At the transition-state theory on rev-vdW-DF2 on r2SCAN+rVV10 geometries level, one CO molecule on free-standing graphene with a ten-atom hole (two fused rings) whose 8 rim atoms each carry one H (remark: not checked against measurements; rough, by a factor of ten or more; no tunnelling) shows a base-10 logarithm of the membrane-crossing rate per opening in s⁻¹ from the gas phase at 1 bar and 25 °C of 2.4 and a base-10 logarithm of the membrane-crossing rate per opening in s⁻¹ from the gas phase at 1 bar and 400 °C of 4.5. At the transition-state theory on HSE06-D3(BJ) on r2SCAN+rVV10 geometries level, one H2 molecule on free-standing monolayer h-BN with a four-atom hole (one N and its three neighbours) whose 6 rim atoms each carry one H (remark: not checked against measurements; rough, by a factor of ten or more; no tunnelling) shows a base-10 logarithm of the membrane-crossing rate per opening in s⁻¹ from the gas phase at 1 bar and 25 °C of -0.3 and a base-10 logarithm of the membrane-crossing rate per opening in s⁻¹ from the gas phase at 1 bar and 400 °C of 4.1.